Calculated properties

| formula | space group | case | method | defect formation energy [eV] |
|---|---|---|---|---|
| AlN | - | neutral N<sub>i</sub> center, supercell size: 36 atoms, chemical potential limit: N-rich | SevenNet-0+D3(BJ) (machine-learned potential) | 3.5 |
| GeSi5N8 | Pm | neutral N vacancy (site 8 of 8), 28-atom cell, from the pure elements | PET-OMat-S (machine-learned potential) | 4.9 |